Computed values

ordered In0.5Al0.5P0.75Sb0.125As0.125 [Cm] / PET-MAD-S 1.6 (machine-learned potential) / formation enthalpy: -0.44 eV atom⁻¹
ordered Mg0.5Zn0.5S0.75Se0.25 [R3m], Cu dopant on a Zn site (next to 4 S), sublattice concentration 1/8 / DFT (r2SCAN) / unit-cell parameter a: 3.948 Å / c lattice constant: 38.68 Å / mean distance between the dopant and its 4 nearest neighbours: 2.335 Å / relative change in mean atomic volume: -0.548 %
beta-lead(IV) oxide (1 1 0) surface [P42/mnm], 3.5 Å thick film / mTASK (remark: doubtful) / vacuum work function: 6.04 eV
C1 Hf1 N2 Zr2 (0 0 1) surface [I4/mmm], 13.8 Å thick film / DFT (r2SCAN) / electronic DOS in a window of about ±0.2 eV centered on the Fermi energy: 0.255 states/eV per atom